Simulation summary

ordered GaP<sub>0.5</sub>As<sub>0.5</sub> (P3m1) by PBEsol+D3 -> electron effective mass 0.15 m_e
palladium (Fd-3m) by DFT-PBEsol -> density of states within about 0.2 eV of the Fermi level 1.715 states/eV per atom